Calculated properties

With transition-state theory on optB88-vdW//r2SCAN+rVV10, we obtain for the reaction RuO4 → RuO4 (which only trades O with the surface, and is left with no bond to it) on a-SiO2 (4.1 Si-CH3/nm²) (supercell area 1.45 nm², p_gas = 10 Pa) (remark: r2SCAN+rVV10 missed its lab check on sticking probabilities; a lower path may exist; a lower, reacted state exists; may include the release of crowding strain; one patch of a glass that a learned potential made; the saddle may be that of another motion; the slab may have a lower form; with estimated vibrations) a log10 of the rate constant from the adsorbed state in s⁻¹ at 250 °C of -12.0.

Calculations on the reaction N-H* + Ru(PhEt)(Et-chd) → N-Ru(Et-chd)(PhEt·H)* (Ru(PhEt)(Et-chd) = (1-ethyl-1,4-cyclohexadiene)(ethylbenzene)ruthenium) at a full inhibitor layer of acetic acid (bound by AcOH + NH2* → C2H3O2* + NH3; 4.3 per nm²) on a-Si3N4 with an areal density of 4.3 per nm² for NH2 and 4.3 per nm² for NH (supercell area 1.16 nm², p_gas = 10 Pa) with transition-state theory on ωB97M-V//r2SCAN+rVV10 (remark: not checked against measurements; crowded by its periodic images; its edge-sharing tetrahedra may be unusually reactive; one patch of a glass that a learned potential made; the slab has a lower form; with estimated vibrations) yield a log10 of the rate constant from the adsorbed state in s⁻¹ at 250 °C of -21.2.

With transition-state theory on rev-vdW-DF2//r2SCAN+rVV10, we obtain for the reaction H2 → H* + H* (with one H going to the surface's O) on Ru(0001), with a quarter layer of O in hcp hollows (2×2) (1.01 nm² cell, gas at 10 Pa) (remark: r2SCAN+rVV10 missed its lab check on barriers; with estimated vibrations) a log10 of the rate constant from the adsorbed state in s⁻¹ at 250 °C of 1.9.

Calculations on the reaction O-[C6H11]* + Ru(EtCp)2 → O-Ru(EtCp)* + [C6H11]EtCp (Ru(EtCp)2 = bis(ethylcyclopentadienyl)ruthenium) at a full inhibitor layer of 3-hexyne (bound by hexyne + H* → C6H11*; 2.7 per nm²), less one molecule per cell, on amorphous TiO2 with 4.1×10¹⁴ OH/cm² (supercell area 1.46 nm², p_gas = 10 Pa) with transition-state theory on HSE06-D3(BJ)//r2SCAN+rVV10 (remark: not checked against measurements; an unconfirmed saddle; one patch of a glass that a learned potential made; with estimated vibrations) yield a log10 of the rate constant from the adsorbed state in s⁻¹ at 250 °C of -13.1.

Calculations on the reaction [C5H7O2]* + MoCl5 → Cl* + [C5H7O2]MoCl4* at a full inhibitor layer of acetylacetone (enol) (bound by Hacac → C5H7O2* + ½ H2; 2.7 per nm²) on Co(0001) (clean surface) (supercell area 1.47 nm², p_gas = 10 Pa) with transition-state theory on rev-vdW-DF2//r2SCAN+rVV10 (remark: not checked against measurements; each molecule is taken to wait as the bound ion; from a constrained structure, not a true saddle; the adsorbed precursor is ionized, so this holds only at about one per cell; the rate leaves out the wait in a deeper state, so may be far too fast; the top may be a constrained point on the way into the layer; with estimated vibrations) yield a log10 of the rate constant from the adsorbed state in s⁻¹ at 400 °C of 0.5.

With transition-state theory on rev-vdW-DF2//r2SCAN+rVV10, we obtain for the reaction O-[C5H13O2Si]* + Ru(EtCp)2 → O-Ru(EtCp)* + [C5H13O2Si]EtCp (Ru(EtCp)2 = bis(ethylcyclopentadienyl)ruthenium) at a full inhibitor layer of trimethoxy(propyl)silane (bound by Si(nPr)(OMe)3 + H* → SiC5H13O2* + CH4O; 2.0 per nm²), less one molecule per cell, on amorphous WO3 with 4.1 OH per nm² (a model of tungsten's native oxide) (1.46 nm² cell, gas at 10 Pa) (remark: not checked against measurements; from a constrained structure, not a true saddle; one patch of a glass that a learned potential made; with estimated vibrations) a log10 of the rate constant from the adsorbed state in s⁻¹ at 250 °C of -37.5.

With transition-state theory on rev-vdW-DF2//r2SCAN+rVV10, we obtain for the reaction SiH3(NiPr2) → SiH3* + NiPr2* (SiH3(NiPr2) = (diisopropylamino)silane) at a full inhibitor layer of butanethiol (bound by BuSH → C4H9S* + ½ H2; 5.9 per nm²) on Mo(110) (clean surface) (supercell area 1.54 nm², p_gas = 10 Pa) (remark: not checked against measurements; a structure isn't fully relaxed; from a constrained structure, not a true saddle; the inhibitors move aside, over an unknown barrier; with estimated vibrations) a log10 of the rate constant from the adsorbed state in s⁻¹ at 250 °C of -46.7.

Calculations on the reaction HfCp(NMe2)3 → Hf(NMe2)3* + C5H5* (HfCp(NMe2)3 = (cyclopentadienyl)tris(dimethylamido)hafnium) on Cu(111) (clean surface) (supercell area 0.88 nm², p_gas = 10 Pa) with transition-state theory on rev-vdW-DF2//r2SCAN+rVV10 (remark: this method missed its lab check on sticking probabilities; a lower path may exist; crowded by its periodic images; with estimated vibrations) yield a log10 of the rate constant from the adsorbed state in s⁻¹ at 250 °C of 1.7.

With transition-state theory on optB88-vdW//r2SCAN+rVV10, we obtain for the reaction Ru(EtCp)(dmpd) → Ru(dmpd)* + EtCp* (Ru(EtCp)(dmpd) = (2,4-dimethylpentadienyl)(ethylcyclopentadienyl)ruthenium) at a full inhibitor layer of pyridine (bound by pyridine → C5H4N* + ½ H2; 4.5 per nm²) on clean (100)-oriented TiN surface (supercell area 1.78 nm², p_gas = 10 Pa) (remark: not checked against measurements; from a constrained structure, not a true saddle; with estimated vibrations) a log10 of the rate constant from the adsorbed state in s⁻¹ at 250 °C of -60.5.

Calculations on the reaction [C2H3O2]* + Mo(NtBu)2(NMe2)2 → NMe2* + [C2H3O2]Mo(NtBu)2(NMe2)* (Mo(NtBu)2(NMe2)2 = bis(tert-butylimido)bis(dimethylamido)molybdenum) at a full inhibitor layer of acetic acid (bound by AcOH → C2H3O2* + ½ H2; 7.4 per nm²), less one molecule per cell, on bare W(110) (1.48 nm² cell, gas at 10 Pa) with transition-state theory on optB88-vdW//r2SCAN+rVV10 (remark: not checked against measurements; from a constrained structure, not a true saddle; with estimated vibrations) yield a log10 of the rate constant from the adsorbed state in s⁻¹ at 250 °C of -37.9.

With transition-state theory on ωB97M-V//r2SCAN+rVV10, we obtain for the reaction O-H* + Hf(MeCp)2Me2 → O-Hf(MeCp)Me2* + MeCpH (Hf(MeCp)2Me2 = dimethylbis(methylcyclopentadienyl)hafnium) at a full inhibitor layer of butanethiol (bound by BuSH + OH* → C4H9S* + H2O; 3.3 per nm²) on amorphous HfO2 with 6.7 OH per nm² (1.19 nm² cell, gas at 10 Pa) (remark: not checked against measurements; a higher saddle may lie on the way; a surface atom is drawn up, over an unknown barrier; an unconfirmed saddle; one patch of a glass that a learned potential made; with estimated vibrations) a log10 of the rate constant from the adsorbed state in s⁻¹ at 250 °C of -18.6.

Calculations on the reaction O-H* + Ru(tmm)(CO)3 → O-Ru(CO)3(tmm·H)* (Ru(tmm)(CO)3 = tricarbonyl(trimethylenemethane)ruthenium) on amorphous Al2O3 with 7.2×10¹⁴ OH/cm² (supercell area 1.11 nm², p_gas = 10 Pa) with transition-state theory on HSE06-D3(BJ)//r2SCAN+rVV10 (remark: r2SCAN+rVV10 missed its lab check on sticking probabilities; a lower path may exist; one patch of a glass that a learned potential made; the slab has a lower form; with estimated vibrations) yield a log10 of the rate constant from the adsorbed state in s⁻¹ at 250 °C of 2.2.

With transition-state theory on rev-vdW-DF2//r2SCAN+rVV10, we obtain for the reaction HfCp(OMe)3 → Hf(C5H5)(OMe)2* + OMe* (with one of the surface's OH pulled off it and onto the Hf; HfCp(OMe)3 = (cyclopentadienyl)trimethoxohafnium) on monoclinic ZrO2(-111), hydroxylated (4.5 bridging OH per nm²) (supercell area 1.33 nm², p_gas = 10 Pa) (remark: this method missed its lab check on sticking probabilities; includes a rearrangement of the surface; with estimated vibrations) a log10 of the rate constant from the adsorbed state in s⁻¹ at 250 °C of 4.0.

Calculations on the reaction O-H* + MoCl5 → O-MoCl4* + HCl at a full inhibitor layer of ethanol (bound by EtOH + OH* → C2H5O* + H2O; 4.7 per nm²), less one molecule per cell, on amorphous Ta2O5 with 4.7×10¹⁴ OH/cm² (supercell area 1.27 nm², p_gas = 10 Pa) with transition-state theory on HSE06-D3(BJ)//r2SCAN+rVV10 (remark: not checked against measurements; a surface atom is drawn up, over an unknown barrier; from a constrained structure, not a true saddle; one patch of a glass that a learned potential made; the slab has a lower form; the top may be a constrained point on the way into the layer; with estimated vibrations) yield a log10 of the rate constant from the adsorbed state in s⁻¹ at 400 °C of 5.7.

Calculations on the reaction Si-H* + Ru(tmm)(CO)3 → Si-Ru(CO)3(tmm·H)* (Ru(tmm)(CO)3 = tricarbonyl(trimethylenemethane)ruthenium) at a full inhibitor layer of butylphosphonic acid (bound by BuPO3H2 + H* → PC4H10O3* + H2; 5.1 per nm²) on Si(100)-2×1:H, with a single H on every dimer atom (supercell area 1.18 nm², p_gas = 10 Pa) with transition-state theory on rev-vdW-DF2//r2SCAN+rVV10 (remark: not checked against measurements; a surface atom is drawn up, over an unknown barrier; from a constrained structure, not a true saddle; its electronic state is in doubt; other bonds change too; with estimated vibrations) yield a log10 of the rate constant from the adsorbed state in s⁻¹ at 250 °C of -41.8.

Calculations on the reaction SnCl4 → SnCl3* + Cl* on Ge(100)-2×1:H, with a single H on every dimer atom (supercell area 1.28 nm², p_gas = 10 Pa) with transition-state theory on optB88-vdW//r2SCAN+rVV10 (remark: r2SCAN+rVV10 missed its lab check on sticking probabilities; a lower path may exist; with estimated vibrations) yield a log10 of the rate constant from the adsorbed state in s⁻¹ at 250 °C of 0.7.